Calculations on La2Rh2Au in P2/m, No. 10 with PBEsol yield an electronic density of states near the Fermi level (within about 0.4 eV) of 0.632 states/eV per atom.
With r²SCAN+SOC, we obtain for PtTe5 in P-1 an electronic density of states near the Fermi level (within about 0.4 eV) of 0.380 states/eV per atom.
With r2SCAN, we obtain for TiMo2 in Fd-3m an electronic density of states near the Fermi level (within about 0.4 eV) of 0.613 states/eV per atom and a highest Gamma-point phonon wavenumber of the calculated cell of 359.6 1/cm.
With r2SCAN, we obtain for Ti2Co3NiAl6 in I4mm (at 1.5 GPa) an electronic density of states near the Fermi level (within about 0.4 eV) of 0.571 states/eV per atom.
Calculations on La2Al2Se in C2/m, No. 12 with PBEsol yield an electronic density of states near the Fermi level (within about 0.4 eV) of 0.427 states/eV per atom.
Calculations on LuWO4 in P2/c, No. 13 (under an applied pressure of 5 GPa) with r2SCAN yield an electronic density of states near the Fermi level (within about 0.4 eV) of 0.393 states/eV per atom.
Calculations on Nb2CoAl8 in P4/mmm, No. 123 with SCAN yield an electronic density of states near the Fermi level (within about 0.4 eV) of 0.472 states/eV per atom.
Calculations on Ca5NbO6 in C2/m, No. 12 (-1.2% axial strain in the [100] direction) with HLE17 yield an electronic density of states near the Fermi level (within about 0.4 eV) of 0.545 states/eV per atom.
With OFR2, we obtain for LaIrGa3 in Fmm2, No. 42 an electronic density of states near the Fermi level (within about 0.4 eV) of 0.548 states/eV per atom.
Calculations on La3PbO2 in Fmmm, No. 69 with r2SCAN yield an electronic density of states near the Fermi level (within about 0.4 eV) of 0.413 states/eV per atom and a highest Gamma-point phonon wavenumber of the calculated cell of 365.7 1/cm.
With optB86b-vdW, we obtain for Mg2RhAl3 in P63/mmc, No. 194 an electronic density of states near the Fermi level (within about 0.4 eV) of 0.386 states/eV per atom.
With PBEsol, we obtain for Al6AsPS4 in C2/m, No. 12 (same cell size and shape as Sc6AsPS4) an electronic density of states near the Fermi level (within about 0.4 eV) of 0.283 states/eV per atom.
With PBEsol, we obtain for Ta3W6NbCo2 in Immm an electronic density of states near the Fermi level (within about 0.4 eV) of 0.847 states/eV per atom, a spin polarization around the Fermi energy of 0.69 % and a highest spin moment of any atom of 0.396 Bohr magnetons.
Calculations on CaNi2Sn2O7 in I4/mmm with PBEsol (remark: not the ground state) yield an electronic density of states near the Fermi level (within about 0.4 eV) of 0.157 states/eV per atom, a spin polarization around the Fermi energy of -23.11 %, a G_VRH of 58.44 GPa, a polycrystalline Young's modulus (Hill) of 155.8 GPa, an elastic constant C11 of 279.9 GPa and an elastic constant C12 of 131.0 GPa.
Calculations on Ba3SrPt2I2 in Pm with r2SCAN yield an electronic density of states near the Fermi level (within about 0.4 eV) of 0.457 states/eV per atom, a G_VRH of 11.74 GPa, a polycrystalline Young's modulus (Hill) of 30.83 GPa, a highest Gamma-point phonon wavenumber of the calculated cell of 124.7 1/cm, a ν_VRH of 0.313 and a speed of sound (longitudinal, polycrystalline) of 2.568 km s⁻¹.
Calculations on Zr3TiV2C6 in P3m1, No. 156 (same cell size and shape as Ta3TiV2C6) with r2SCAN yield an electronic density of states near the Fermi level (within about 0.4 eV) of 0.300 states/eV per atom.
With MS0, we obtain for WRu3Si2 in P4/mmm, No. 123 an electronic density of states near the Fermi level (within about 0.4 eV) of 0.378 states/eV per atom.
With HSE06, we obtain for YMn2Al2C in P4/mmm (remark: doubtful: the cell isn't fully relaxed) an electronic density of states near the Fermi level (within about 0.4 eV) of 0.272 states/eV per atom, a spin polarization around the Fermi energy of 11.81 % and a highest spin moment of any atom of 2.934 Bohr magnetons.
With r2SCAN, we obtain for Mg4Ag3PtSb4 in P-43m, No. 215 an electronic density of states near the Fermi level (within about 0.4 eV) of 0.208 states/eV per atom and a highest Gamma-point phonon wavenumber of the calculated cell of 240.2 1/cm.
Calculations on Au6LiAgZn4 in I4/mmm, No. 139 with mBEEF yield an electronic density of states near the Fermi level (within about 0.4 eV) of 0.245 states/eV per atom.
With BEEF-vdW, we obtain for IrRhPt4Al6 in I4/mmm, No. 139 an electronic density of states near the Fermi level (within about 0.4 eV) of 0.322 states/eV per atom.
With rev-vdW-DF2, we obtain for Ca2Rh3Pt2B4 in Fmmm, No. 69 an electronic density of states near the Fermi level (within about 0.4 eV) of 0.315 states/eV per atom.
Calculations on Ca8Zn3Ag in P422, No. 89 with AM05 yield an electronic density of states near the Fermi level (within about 0.4 eV) of 0.882 states/eV per atom.
With LDA, we obtain for Cu4Ni2Sn3Sb3 in R32 (+2% biaxial strain in the (11-20) plane) an electronic density of states near the Fermi level (within about 0.4 eV) of 0.402 states/eV per atom and a mean biaxial stress (tension positive) of 2.939 GPa.